An O atom (neighbours Ga at 1.89 Å (which has 3 O), Zn at 2.03 Å (4 O), Ga at 2.10 Å (5 O), In at 2.28 Å (6 O); 2.68 Å from the defect) at an O vacancy (charge +1; the missing O was bonded to 1 In, 1 Ga and 2 Zn; nearest metals Ga at 1.7 Å, In at 2.4 Å, Zn at 2.4 Å, Zn at 2.9 Å and Zn at 3.4 Å) in a-InGaZnO₄ (cooling rate 270 K/ps) was studied in r²SCAN (remark: a learned potential made the glass; the structure isn't a minimum in HSE06; this form is never the stable one in HSE06), where its net s spin on the atom (in its PAW sphere) equals 0.005 electrons and its net p spin on the atom (in its PAW sphere) equals 0.047 electrons.